wurtzite-type GaN, (0001) film, +2% epitaxial strain | PBEsol (remark: the same calculation in r2SCAN+rVV10 missed its lab check) | optical permittivity perpendicular to c: 6.06 | optical permittivity along c: 6.09
InSb (No. 216), under uniaxial tension along [110], all other stress components relaxed | PBEsol | true tensile stress (at 15% tensile strain): 5.74 GPa | true tensile stress (at 17.5% tensile strain): 5.91 GPa | true tensile stress (at 18.1% tensile strain): 5.90 GPa | true tensile stress (at 18.8% tensile strain): 5.89 GPa | true tensile stress (at 19.4% tensile strain): 5.79 GPa | true tensile stress (at 20% tensile strain): 5.57 GPa
Si, substitutional Au impurity (AuSi), net charge -1 per defect, number density 1 x 10^20/cm^3, scattering by free charge carriers excluded | HSE06 (partly with r2SCAN force constants) + T-matrix and Boltzmann transport (remark: the same calculation in r2SCAN missed its lab check on dopants that give free carriers; rough, as its electronic state depends on the k-points; the force constants are rough) | lattice thermal conductivity at 200 K: 55.9 W/(m K) | lattice thermal conductivity at 400 K: 37.6 W/(m K) | lattice thermal conductivity at 600 K: 29.1 W/(m K)
ruthenocene on clean Cu(111), non-dissociative adsorption, θ = 1.14 nm⁻² | r2SCAN+rVV10 | net Bader charge on the adsorbate: 0.03 e | work function change on adsorption: -1.07 eV
gas-phase reaction AlH(CH3)F → Al(CH3)F + H | a collision-limit estimate on ωB97M-V//PBE0-D3(BJ) with Lindemann falloff (remark: not checked against measurements) | log10 of an upper bound on the rate constant in s⁻¹ (300 °C, in 100 Pa of N2): -16.4
amorphous In-Ga oxide (In:Ga = 1:1), O atom (bonded to 1 In and 2 Ga; 3.31 Å from the defect) at an O vacancy (charge +2; the missing O was bonded to 1 In and 2 Ga; nearest metals Ga at 1.7 Å, Ga at 1.8 Å, In at 2.1 Å, Ga at 3.0 Å and Ga at 3.2 Å) | HSE06 on r2SCAN geometries (remark: such values missed their lab check; a learned potential made the glass) | quadrupole coupling C_Q of ¹⁷O: 5.81 MHz
4H-SiC (No. 186), complex formed by substitutional O on the C site and substitutional P on the Si site (OC–PSi), 4H, q = +1, Si site (4 × C at 1.88–1.89 Å) + C site (4 × Si at 1.88–1.90 Å) | r²SCAN | Bader charge of C (mean over 2 atoms 3.7 Å from the defect's centre): -2.73 e | Bader charge of Si (mean over 2 atoms 4.2 Å from the defect's centre): 2.75 e
β-Si3N4(0001) with 6.0 NH2 and 6.0 NH per nm², gain peak (mostly the antisymmetric deformation of CH3 bonded to N) in the infrared difference spectrum (after less before, reacting groups only, field normal to the surface, 20 cm-1 line width) of the step N-H* + Hf(NMe2)4 → N-Hf(NMe2)3* + HNMe2, 1.5 nm² cell | r2SCAN+rVV10 (remark: not checked against measurements; the product may have lower forms) | infrared intensity gained (per cell, as that of one line of the same height): 13 km/mol
AuTe₂I (No. 51), r2SCAN-optimized geometry with lattice parameters b < c < a | r2SCAN + SOC (remark: without dispersion, so weakly bound layers or chains may lie too far apart; its Fermi surface is small, so slight doping could change this greatly) | ballistic conductance per area (across the (001) plane): 0.0388 ×10¹⁵ S/m² | ballistic conductance per area (across the (100) plane): 0.0192 ×10¹⁵ S/m² | ballistic conductance per area (across the (010) plane): 0.0574 ×10¹⁵ S/m² | ballistic conductance per area (across the (110) plane): 0.0557 ×10¹⁵ S/m² | ballistic conductance per area (across the (101) plane): 0.0374 ×10¹⁵ S/m² | ballistic conductance per area (across the (011) plane): 0.0539 ×10¹⁵ S/m²
AlN, Pt in an interstitial position (Ptᵢ) | r2SCAN with HSE06 band edges (remark: a lower state may be missing; such peaks were too low in GaN) | emission peak if radiative (electron capture at charge +1): 2.65 eV
polar orthorhombic (Pca21) ZrO2 with Ba on 3.12% of the cation sites and compensating vacancies on 1.56% of the O sites, clamped to the polar phase's (001) plane at +1% biaxial strain, in its own lowest orientation, one quasi-random Zr31BaO63 cell | r2SCAN+rVV10 (remark: not checked against measurements) | theoretical band gap (counting any defect levels): 4.22 eV
clean (100)-oriented TiN surface, reaction [C2H6N]* + Mo(C6H6)2 → [C2H6N]Mo(C6H6)* + C6H6 at a full inhibitor layer of bis(dimethylamino)dimethylsilane (bound by SiMe2(NMe2)2 → SiC4H12N* + C2H6N*; 1.1 per nm²), 1.78 nm² surface unit cell | r2SCAN+rVV10 (remark: not checked against measurements; a structure isn't fully relaxed; from a constrained structure, not a true saddle; the true top may be higher) | transition-state energy (relative to the separated reactants): 1.38 eV
RuI₂/RuSi(110) (CsCl-type, Ru/Si-terminated) | rev-vdW-DF2 | net Bader charge on the adsorbate: -0.87 e | work function change on adsorption (one adsorbate per 0.97 nm²): -0.13 eV | highest harmonic wavenumber of the adsorbate: 239 cm-1
an adlayer of PF3 on Si-terminated IrSi(011) (axes b < a < c), 1.57 nm² cell | rev-vdW-DF2 | work function (2.5 per nm²): 5.24 eV | mean Bader charge per adsorbate (2.5 per nm²): 0.03 e | work function (3.2 per nm²): 5.26 eV | mean Bader charge per adsorbate (3.2 per nm²): 0.04 e | work function (3.8 per nm²): 5.29 eV | mean Bader charge per adsorbate (3.8 per nm²): 0.04 e
atomic Cl adsorbed on bare Al(111), coverage 0.91 per nm² | vdW-DF2 (remark: the same calculation in r2SCAN+rVV10 missed its lab check) | adsorption energy (negative if bound): -3.51 eV | adsorption energy (against half a free Cl2 molecule): -2.38 eV
beta-Ga₂O₃ (No. 12), substitutional Si on the Ga site (SiGa), charge +1, at a 4-fold site of Ga, Cs symmetry, local vibrational mode: the highest of 4, mainly a stretch of O-Si | r²SCAN (remark: its lab check passed, but had no case like this) | isotope shift of the harmonic wavenumber (³⁰Si in place of ²⁸Si at the defect's Si): -10.7 cm-1 | isotope shift of the harmonic wavenumber (¹⁸O in place of ¹⁶O at an O 1.65 Å from the defect's Si): -18.0 cm-1
surface dissociation step Si₂H₆(ad) → 2 SiH₃(ad) on tungsten(110) | optB88-vdW//rev-vdW-DF2 (remark: the same calculation in rev-vdW-DF2 missed its lab check; an adsorbate has partly split; it probably has a faster way to split) | activation barrier from the adsorbed reactant: 0.52 eV
GaP, substitutional As on the Ga site (AsGa), defect charge +2, carrier-phonon scattering not included | HSE06 (partly with r2SCAN force constants) + T-matrix and Boltzmann transport (remark: the same calculation in r2SCAN missed its lab check on dopants that give free carriers; the defect's scattering is probably a little low) | lattice thermal conductivity at 300 K (1e17 defects/cm³): 114 W/(m K) | lattice thermal conductivity at 300 K (1e18 defects/cm³): 113 W/(m K) | lattice thermal conductivity at 300 K (1e19 defects/cm³): 110 W/(m K) | lattice thermal conductivity at 300 K (1e20 defects/cm³): 87.1 W/(m K) | lattice thermal conductivity at 300 K (1e21 defects/cm³): 44.3 W/(m K)
ordered Hf₀.₅Zr₀.₅O₂ (No. 7), substitutional Cu on the Hf site (CuHf), polar orthorhombic phase, Hf and Zr in alternate (001) planes, charge -2, spin 1/2, about C1 symmetry, nucleus: O with 1 Cu at 1.99 Å, 1 Hf at 2.08 Å and 1 Zr at 2.09 Å, 1.99 Å from the atom with the most spin, mean of 2 alike | DD-PBE0 on HSE06 geometries | isotropic ¹⁷O hyperfine coupling a: -39.6 MHz | axial ¹⁷O hyperfine coupling b (A∥ = a + 2b): -11.4 MHz | net spin on the atom (in its Voronoi cell): 0.065 electrons
lone cobalt atom on a free-standing one-layer 1H-WSe₂ membrane with one vacant Se column (two Se atoms missing) | HSE06+rVV10 on r2SCAN+rVV10 geometries (remark: not checked against measurements) | barrier to pass through the sheet from where it lands: 2.06 eV
monoclinic HfO2 (P21/c), C on O's site, charge +3, spin 1/2, on the O site with 3 Hf at a mean 2.08 Å, about C1 symmetry, nucleus: Hf with 7 O at 2.07 to 2.20 Å, 2.91 Å from the atom with the most spin | DD-PBE0 on HSE06 geometries | net spin on the atom (in its Voronoi cell): 0.008 electrons
amorphous hydrogenated silicon carbonitride (a-SiCN:H) containing 21 at.% hydrogen (Si₄₆N₃₂C₂₆H₂₈ model), one H2O molecule | transition-state theory on PBE0-D3(BJ) on r2SCAN+rVV10 geometries (remark: not checked against measurements; the glass is a bond-switching model; may hold only below about 10^1 Pa; for the intact gas, which may also react with the glass; may be too low, as a cell with no path isn't counted; uncertain by an order of magnitude or more; a real film may be far more permeable; in some cells a lower path may be missing) | log10 of the permeability in mol/(m s Pa) (dilute gas, 25 °C, median over 4 cells): -31.7
Ru(CH3C(O)CHC(CH2)O)(acac)2 adsorbed on Ru(10-15), acac: acetylacetonate | rev-vdW-DF2 (remark: this method missed its lab check) | formation energy (against Ru(s), CH4(g), H2O(g) and H2(g)): 11.29 eV
MgZn2-type LuOs₂ | TASK (remark: not checked against measurements) | Fermi surface area summed over both spins: 28.4 Å⁻² | mean Fermi velocity: 3.75 ×10⁵ m/s | density of states at the Fermi level: 0.943 states/(eV atom)